reaction Ti(C6H6)2* → Ti(C6H6)* + C6H6* on Al-terminated γ-TiAl(110) / r²SCAN+rVV10//rev-vdW-DF2 (remark: this method puts whole depositions too far uphill; the energy of spin polarization is rev-vdW-DF2's; the slab's lower magnetic state isn't used) / Δ_rE for separately adsorbed species -1.56 eV
dissociation of adsorbed CHNH2 into adsorbed CNH2 and H on Mo(111) / rev-vdW-DF2 (remark: not checked against measurements) / Δ_rE for separately adsorbed species -0.66 eV
the reaction CCHCCHCC* → CCHCC* + CHC* on Ru(10-15) / RPBE//rev-vdW-DF2 (remark: not checked against measurements) / Δ_rE for separately adsorbed species -0.57 eV
Si(111), with one H on each top Si atom, etch step (*Si)Ge(OH)3 → *Si(OH) + Ge(OH)2(g) (Ge(OH)2 leaving), 1.15 nm² cell / rev-vdW-DF2//r²SCAN+rVV10 (remark: not checked against measurements) / reaction energy to the adsorbed products, before desorption -0.18 eV
bare (110) face of tungsten, reaction MoCl5 → MoCl4* + Cl* at a full inhibitor layer of HCOOH (bound by HCOOH → CHO2* + ½ H2; 7.4 per nm²), 1.48 nm² cell / r²SCAN+rVV10 (remark: not checked against measurements; the inhibitors move aside, over an unknown barrier) / reaction energy to the adsorbed products, relative to the separated reactants -1.49 eV
dissociation of adsorbed BO into adsorbed B and O on Rh(111) / optB88-vdW//rev-vdW-DF2 (remark: not checked against measurements) / Δ_rE for separately adsorbed species 1.12 eV
hydroxylated ZrO2(-111) in the monoclinic phase, with 4.5 bridging OH/nm², reaction C6H11O* + H2 → C6H12O + H* at a full inhibitor layer of 3-hexyne (bound by hexyne + H* → C6H11*; 3.0 per nm²), 1.33 nm² cell / r²SCAN+rVV10 (remark: this method missed its lab check on layers' densities and losses) / reaction energy to the adsorbed products, relative to the separated reactants 1.16 eV / energy of the separated products relative to the separated reactants 2.16 eV / E_des of the gaseous product 1.00 eV
bare m-HfO2(-111) surface, etch step *HfCl + HCl(g) → *HfCl-Cl + H (on 1 O) (HCl splitting its H-Cl bond; once the site has reacted with 1 HCl), 1.31 nm² cell / HSE06-D3(BJ)//r²SCAN+rVV10 (remark: not checked against measurements; other bonds change too; the product isn't quite the equation's) / reaction energy from the separated reactants to the product -1.05 eV
CHCCCHCHC* → CCHCHC* + CHC* on Ir(211) precovered with 5.5 O atoms/nm², 1.09 nm² cell / optB88-vdW//rev-vdW-DF2 (remark: not checked against measurements) / Δ_rE for separately adsorbed species -0.49 eV
splitting of Al(CH2CHCH2)(C2H5)2* into Al(C2H5)2* + CH2CHCH2* on the mixed aluminum/rhodium-terminated RhAl(110) surface / optB88-vdW//rev-vdW-DF2 (remark: this method puts whole depositions too far uphill) / Δ_rE for separately adsorbed species -0.30 eV
AlH2(ads) → AlH(ads) + H(ads) on Al-terminated RuAl(100) / optB88-vdW//rev-vdW-DF2 (remark: this method puts whole depositions too far uphill) / Δ_rE for separately adsorbed species 0.47 eV
loss of one H atom from adsorbed SiH2CH3 to the surface, forming SiHCH3* and H*, on Si-terminated TiSi2 (C54) (111) / RPBE//rev-vdW-DF2 (remark: not checked against measurements) / Δ_rE for separately adsorbed species -0.12 eV